Computed values

trigonal BaBi₂O₆ in P3̄1m, #162 by r2SCAN with HSE06 band edges => Fermi-level limit for hole doping measured upward from the top of the valence band 1.43 eV, n-type doping limit (E_CBM − E_F) -1.04 eV
Mg3ZnO4 in Pm-3m, (100) surface, ending in MgZnO2 over Mg2O2, from the bulk band edges by HSE06 => ionisation energy 5.4 eV
ThCr2Si2-type LaCo₂P₂ (101) surface in I4/mmm, #139, top layer P, then Co by r2SCAN => sphere-integrated magnetisation of the outermost cobalt atoms 1.08 μ_B
trigonal BaMg₂Sb₂ in P3̄m1, #164, missing antimony atom (v_Sb) by HSE06 (remark: further charges may be stable) => (+1/+2) thermodynamic transition level above the valence band edge 0.24 eV, (+1/+2) thermodynamic transition level below the conduction band edge 1.13 eV, (0/+1) thermodynamic transition level above the valence band edge 1.34 eV, donor ionization energy (0/+1) 0.02 eV
monoclinic GeNTe (001) surface in C2/m, #12, top layer N, then N, from the bulk band edges by r2SCAN+rVV10 => electron affinity (EA) 3.6 eV
ferroelectric orthorhombic hafnia, aluminum dopant on a hafnium site (Al_Hf) by r2SCAN with HSE06 band edges (remark: further charges may be stable) => emission bandwidth at 300 K for electron capture by a center of charge 0 0.71 eV
PbHI3 in P-1 by r2SCAN+rVV10 => E_f -0.4 eV/atom
CaTiSiO5 in C2/c, La on Ca's site by HSE06 (remark: further charges may be stable) => (0/+1) thermodynamic transition level above the valence band edge 4.13 eV, donor ionization energy (0/+1) 0.56 eV
ZrRh in Pnma, (210) surface, ending in Rh over Zr by r2SCAN => average surface stress (f_xx + f_yy)/2 (positive in tension) 2.1 N/m
triclinic Au₂SnF₈ (11̄1) surface in P1̄, #2, top layer F, then F and AuF, from the bulk band edges by HSE06 => electron affinity (EA) 6.8 eV
tetragonal MnCo₄Ga₅ (001) surface in P4/mmm, #123, top layer a half-occupied layer of Mn, then Ga by r2SCAN => average surface stress (f_xx + f_yy)/2 (positive in tension) 1.9 N/m
rhombohedral CdGaSbS in R3m, #160, silicon dopant on a gallium site (Si_Ga) by HSE06 => (0/+1) thermodynamic transition level above the valence band edge 0.90 eV, donor ionization energy (0/+1) 0.01 eV